First-principles data

formula  space group  functional  result
HfTaGa  Fmmm  r2SCAN  elastic constant (C11) 305 GPa; elastic constant (C12) 108 GPa; elastic constant (C13) 82.4 GPa; elastic constant (C22) 293 GPa; elastic constant (C23) 92.4 GPa; elastic constant (C33) 314 GPa
tetragonal CoFe4Ti5  #123  r2SCAN  mean Bader basin volume (Ti) 9.6 Å³; mean Bader basin volume (Fe) 16.2 Å³; mean Bader basin volume (Co) 16.4 Å³